Simulation summary

* O6SiSnZn2 [R3]: PBEsol density ρ 6.089 g cm⁻³, mean distance to the closest neighbouring atom 1.876 Å, cell parameter a 5.078 Å, unit-cell parameter c 13.69 Å, avg. distance from Sn to its 6 NNs 2.068 Å, avg. distance from Si to its 6 NNs 1.821 Å
* Al2As5BIn2(010) slab [Cm], film thickness 6.0 Å: LDA calculated minimum direct band gap 0.485 eV
* rutile vanadium dioxide(100) slab [P4_2/mnm], film thickness 11.3 Å: PBE electronic DOS in a window of about ±0.2 eV centered on the Fermi energy 0.443 states/eV per atom, degree of spin polarisation around E_F 90.78 %, maximum atom-resolved spin moment 1.278 μB
* lanthanum oxyselenide [P-3m1], neutral oxygen vacancy (VO), calculated in a cell of 30 atoms: HSEsol calculated largest gap near E_F 2.305 eV, calculated energy separation between the highest filled and lowest empty states 0.792 eV
* IGZO [R3m], oxygen-site nitrogen (NO) (next to 3 In and 1 Zn), substitution level 1/16: PBE ΔE_sub 4.89 eV
* ordered Mg0.6Zn0.4O(110) slab [I4/mmm], film thickness 6.4 Å: r2SCAN (remark: doubtful: it includes the strain energy of another functional's geometry) surface energy γ 1.06 J m⁻²
* ordered In0.5Ga0.5P(11-20) slab [P3m1], film thickness 4.0 Å: HSE06@PBE calculated band-gap energy 2.61 eV [expt.: In0.5Ga0.5P (phase not stated): band gap 1.83 eV (p-type layer in tandem cell)]
* stannous oxide [Pbcm]: vdW-DF-cx E_f -1.36 eV atom⁻¹ [expt.: SnO (romarchite, P4/nmm): formation enthalpy -280.71 kJ/mol, or -1.4547 eV/atom]